r2SCAN on r2SCAN+rVV10 geometries predicts that a free-standing ZrO$_{2}$ slab (parent phase: tetragonal P42/nmc, orientation: (101), cation layers: 6) (indexed on a 3.6 × 3.6 × 5.2 Å cell, with 2 H2O taken up on each face, doped with 2 Al for Zr and 1 O vacancy per 45 Å² cell, dopants in the outermost cation layer) (remark: not checked against measurements; includes a lasting rearrangement of the host) has a ΔE$_{sol}$ vs. corundum and monoclinic ZrO$_{2}$ of 0.272 eV per Al.